- ZrN (Fm3̄m), Sb-for-Zr substitution (Sb(Zr)): RPBE on r2SCAN geometries (remark: not checked against measurements) dissolution energy of Sb with elemental bulk Sb and Zr as reference states 6.68 eV
- 4H-SiC(0001̄) terminated by one H per top-layer C atom, after adsorption of 4.1 HF nm⁻², 0.98 nm² supercell: rev-vdW-DF2//r2SCAN+rVV10 (remark: a rebuilt layer, which a real surface needn't reach; on the hexagonally stacked one of this polytype's two terraces; r2SCAN+rVV10 missed its lab check on level shifts) vacuum-level shift ΔE_vac from the unmodified surface, with the slab-interior potential as reference 1.24 eV
- amorphous In-Ga-Zn oxide (In:Ga:Zn = 2:3:1), O atom (bonded to 1 In and 2 Ga; 3.36 Å from the defect) at interstitial H (charge -1; as a hydroxyl; nearest metals In at 2.6 Å, Ga at 2.6 Å, In at 2.7 Å, Ga at 2.8 Å and In at 2.8 Å): LAK on r2SCAN geometries (remark: such values missed their lab check; a learned potential made the glass; metals trap two of the electrons, and in HSE06 such forms are almost never as stable as charge +1; includes a lasting rearrangement of the glass) ¹⁷O quadrupole coupling C_Q (eQV_zz/h) 4.94 MHz
- bare rutile TiO2(110), ordered monolayer of C6H6O (R-OH → RO* + H*, R = phenyl, H* on a surface anion): optB88-vdW on rev-vdW-DF2 geometries (remark: not checked against measurements; sensitive to the slab's thickness; a small difference, which magnifies errors) ΔE per added molecule (2.61 → 3.49 molecules/nm², ΔE < 0 favorable) -1.5 eV
- isolated Cr adatom at the A step of stepped Co(0001) (square microfacet): r2SCAN+rVV10 (remark: this method missed its lab check on barriers; functionals disagree on its spin) diffusion barrier for hops on the terrace above the step 0.093 eV, edge-diffusion activation barrier at the lower step edge (hop mechanism) 0.201 eV, descent saddle-point energy for the hop mechanism, relative to the upper-edge adsorption site 0.502 eV, step-edge (Ehrlich–Schwoebel) barrier for interlayer hopping, descent saddle minus terrace saddle 0.531 eV, downhill exchange barrier at the step, from the upper edge 0.388 eV, Ehrlich–Schwoebel barrier for exchange (step-descent saddle energy minus terrace saddle energy) 0.417 eV
- bare TiN(100), C atom (in C2H6In; bonded to 3 H and In; one of 2 alike) of the adsorbed product of the step InMe3 → InMe2* + Me*, coverage 0.86 per nm²: PBEsol ΔSCF on r2SCAN+rVV10 geometries (remark: its lab check passed, but had no case like this; the product may have lower forms) C 1s core-level binding energy relative to E_F (calibrated against one experimental peak) 283.78 eV
- hydroxylated α-cristobalite SiO₂(101) (single silanols, 4.9 OH/nm²), band of the bend of OH bonded to Si (the lower in wavenumber of 2 such; one mode per cell) at the reacting site before the step O-Ru(C5H5)* + H2O + H2O → O-Ru(OH)* + CpH + H2O (earlier: RuCp2 binds at O-H and loses Cp as CpH), 1.6 nm² surface cell: rev-vdW-DF2 (remark: not checked against measurements) absolute IR intensity A per cell (E-field perpendicular to the surface) 10 km/mol
- beta-Ga₂O₃ (C2/m), N-vacancy pair (N(O)–v(O)), O sites: CN = 3 to Ga, d_avg = 1.91 Å, and CN = 4 to Ga, d_avg = 2.01 Å, M = 0 μB (q = +1), 1 μB (q = 0), metastable at q = +1: r²SCAN (remark: one charge is never the lowest (negative U); one vibration describes it poorly; from an extrapolated curve; such barriers missed their lab check, and real ones can be far lower) classical electron capture barrier at charge +1 from the configuration coordinate diagram 0.44 eV, Marcus barrier for electron capture in charge state +1 0.30 eV
- β-Si₃N₄ (P6₃/m), O-Si pair (O(N)–Si(N)), charge -1, spin 1/2, on the N site with 3 Si at a mean 1.74 Å and the N site with 3 Si at a mean 1.74 Å, about C1 symmetry, nucleus: N with 3 Si at 1.65 to 1.75 Å, 1.75 Å from the atom with the most spin: HSE06 principal component of A(¹⁴N) with the smallest absolute value 7.00 MHz, ¹⁴N HFC principal value A_ii (second largest in magnitude) 7.30 MHz, ¹⁴N HFC tensor principal value of greatest magnitude 12.8 MHz, core polarisation term of the ¹⁴N isotropic HFCC -1.42 MHz
- an extra Ta atom in amorphous Al2O3, Fermi level at mid-gap: PBEsol on r2SCAN geometries (remark: not checked against measurements; a learned potential made the glass; a higher charge may be more stable) lowest-energy charge state 3 e
- cubic Y₂O₃, Ge-Zr pair (Ge(Y)–Zr(Y)), charge +1, spin 1/2, on the Y site with 6 O at a mean 2.28 Å and the Y site with 6 O at a mean 2.28 Å, about C1 symmetry, nucleus: Zr with 6 O at 2.00 to 2.21 Å, part of the defect, 3.87 Å from the atom with the most spin: HSE06 (remark: this charge is never the stable one) quadrupole interaction constant eQV_zz/h for zirconium-91 -43.3 MHz, electric field gradient asymmetry parameter 0.55, Voronoi spin population of the atom 0.005 electrons, atomic d spin population ρ_d (PAW sphere) 0.004 electrons
- Cl-covered Ni(111) (4.8 Cl atoms per nm² on the terrace), etch step *NiCl + *Cl → NiCl2(g) (the Ni is an adatom, and takes Cl from the terrace), 0.83 nm² supercell: rev-vdW-DF2//r2SCAN+rVV10 (remark: not checked against measurements; another form of the site takes a further ligand with no barrier; the saddle may be that of another motion) activation energy 0.13 eV, reverse barrier from the adsorbed products 0.36 eV
- a-Ga-Zn-O (cation ratio Ga:Zn = 5:1), O atom (bonded to 2 Ga and 1 Zn; 3.31 Å from the defect) at an O vacancy holding one H (charge +1; as H on metal; the missing O was bonded to 2 Ga and 1 Zn; nearest metals Ga at 1.6 Å, Zn at 2.3 Å, Ga at 2.8 Å, Ga at 2.8 Å and Ga at 3.2 Å): r²SCAN (remark: not checked against measurements; a learned potential made the glass; without the cell's charged background, about 0.2 eV higher per unit of positive charge; with the core hole its sign may differ) initial-state O 1s binding energy relative to the average for oxygen in the defect-free film 0.11 eV, change in the atom's initial-state O 1s binding energy on introducing the defect 0.22 eV
- amorphous oxide with a metal composition of In:Ga:Zn = 1:1:2, O atom (bonded to 2 Ga and 1 Zn; to 1 In, 2 Ga and 1 Zn without the defect; 3.02 Å from the defect) at interstitial H (charge -1; as a hydroxyl; nearest metals Ga at 2.3 Å, Zn at 2.5 Å, Ga at 2.5 Å, Ga at 2.8 Å and Zn at 3.0 Å): LAK on r2SCAN geometries (remark: such values missed their lab check; a learned potential made the glass; metals trap two of the electrons, and in HSE06 such forms are almost never as stable as charge +1; includes a lasting rearrangement of the glass) ¹⁷O quadrupole coupling C_Q (eQV_zz/h) 4.79 MHz
- aqueous conversion of [Bi(H3SiO4)(OH)(H2O)5]⁺ (distorted pentagonal bipyramidal, singlet, ligand bound by 1 O, protonated at O ×3) to [Bi(H3SiO4)(OH)(H2O)4]⁺ (pentagonal pyramidal, singlet, ligand bound by 1 O, protonated at O ×3), balanced by liquid water; ligand, in any protonation state: silicate: r2SCAN-D4/SMD//B3LYP-D4 with no outer waters (remark: not checked against measurements) standard Gibbs free energy change at 25 °C -11.0 kJ mol⁻¹
- zinc blende BP, Au-for-B substitution (Au(B)): HSE06 lowest stable defect charge state -1 e
- Hf₀.₅Zr₀.₅O₂:Mg (Pca2₁, 3.12% cation-site substitution, 1.56% of O sites vacant for charge balance), film orientation (001), biaxial strain +3%, one Zr₁₆Hf₁₅MgO₆₃ SQS, switching path: uniform, polar ↔ spacer layer swap: r2SCAN+rVV10 (remark: not checked against measurements) ΔE between final and initial polarization states, E_final − E_initial, with dopants kept on their original sites 7.3 meV per formula unit, spontaneous polarization P_s (half the switched charge along c) 37.2 μC/cm²
- Cl-decorated O vacancy near the interface of amorphous La₂O₃ on amorphous SiO₂, d_int = 1.8 Å (in a-La₂O₃, from interface #1): HISS (remark: one site in one model; the defect moves or rebonds away from this site; a lower structure may be missing; includes a wider rearrangement of the stack; not checked against measurements) defect passivation energy, Cl₂ molecule reference, mid-gap Fermi level of amorphous La₂O₃ (negative = energy released) -2.12 eV, passivation reaction energy with HCl as source and 1/2 H₂ as by-product, E_F at mid-gap of amorphous La₂O₃ (negative if exothermic) -1.11 eV
- amorphous oxide with a metal composition of In:Ga:Zn = 2:1:2, Zn atom (bonded to 4 O; 2.72 Å from the defect) at interstitial H (charge +1; as a hydroxyl; nearest metals Zn at 2.5 Å, In at 2.7 Å, Zn at 2.7 Å, In at 2.8 Å and In at 3.5 Å): LAK on r2SCAN geometries (remark: such values missed their lab check; a learned potential made the glass; includes a lasting rearrangement of the glass) ⁶⁷Zn quadrupolar coupling constant C_Q 19.6 MHz
- TaN (P6̄2m), Li-for-Ta substitution (Li(Ta)), lowest-energy inequivalent site: r²SCAN partial charge on lithium from Bader analysis 0.89 e, local magnetic moment on Li 0 μB, relaxation volume -2.8 Å3, closest Li-N contact 2.20 Å, closest Li-Ta contact 2.84 Å
- the reaction Rh(Me-amd)(CO)2* → Rh(CO)2* + Me-amd* on Rh(111) precovered with 5.1 C2H5 per nm², 1.57 nm² cell, Me-amd: N,N'-dimethylacetamidinate: RPBE//rev-vdW-DF2 (remark: any barrier to entering the layer is left out; no saddle, and the path may rise further) maximum energy along the proposed reaction path, relative to the gas-phase reactant 3.82 eV
- N vacancy plus O close to the interface between Si₃N₄ and a polar face of GaN, depth 1.2 Å in a-Si₃N₄ from interface 1 with the Ga face (0001) of GaN: r²SCAN (remark: one site in one model; shallow levels aren't counted) stable charge state across the GaN band gap 1 e
- amorphous In-Ga oxide (In:Ga = 1:5), Ga atom (bonded to 5 O; 2.45 Å from the defect) at interstitial H (charge +1; as a hydroxyl; nearest metals Ga at 2.3 Å, Ga at 2.5 Å, In at 2.8 Å, Ga at 2.8 Å and In at 3.3 Å): r²SCAN (remark: not checked against measurements; a learned potential made the glass; includes a lasting rearrangement of the glass; without the cell's charged background, about 0.2 eV higher per unit of positive charge; with the core hole its sign may differ) initial-state Ga 1s binding energy relative to the average for gallium in the defect-free film 0.11 eV, change in the atom's initial-state Ga 1s binding energy on introducing the defect -0.08 eV
- HfO₂ (Pca2₁), Fe interstitial (Feᵢ): HSE06 (remark: a lower state may be missing; less sure for a partly filled d or f shell; the host's gap may be too narrow; this method missed its lab check) E(0/+1) - E_VBM 4.59 eV, E_CBM - E(0/+1) 1.50 eV, E(-1/0) - E_VBM 4.92 eV, E_CBM - E(-1/0) 1.18 eV, E(-2/-1) - E_VBM 5.49 eV, E_CBM - E(-2/-1) 0.61 eV